(0001) YZr3 surface (space group P63/mmc), 5.2 Å thick film | PBEsol | density of electronic states g(E) within roughly 0.2 eV on either side of the Fermi level 1.570 states/eV per atom
(111) fluorite-type NpH2 surface, 11.8 Å thick film | PBEsol (remark: not the ground state) | total magnetic moment per atom 1.35 μ_B/atom
Al2AsSb (space group I-42d) | LDA | calculated widest DOS gap near the Fermi level E_F 1.241 eV | calculated HOMO-LUMO gap 1.241 eV
WTi2SiC4 (space group P3m1), Cr incorporated on the W sublattice, 1 of 4 replaced | HSE06 (remark: doubtful: the average over energy may be far from the value at the Fermi level itself, and can even change the other way) | density of electronic states g(E) within roughly 0.4 eV on either side of the Fermi level 0.161 states/eV per atom | DOS spin polarization near E_F -21.19 %
V2Al3 (space group P4/m) | PBEsol (remark: without LO-TO splitting) | maximum zone-center phonon frequency (no LO-TO splitting) 384 cm^-1
(010) Pb3Zn2S5 surface (space group C2/m), 4.1 Å thick film | HSEsol+SOC | IP 6.01 eV
Mg2Zn6S2Te5I (space group P1), small pair separation | PBEsol (remark: doubtful: the reference from which the result counts may be unsound) | E_int of the pair (< 0 for attraction) -0.373 eV
MoIr2 (space group I41/amd), (001) surface, 11.5 Å film | SCAN+rVV10 | work function φ 5.27 eV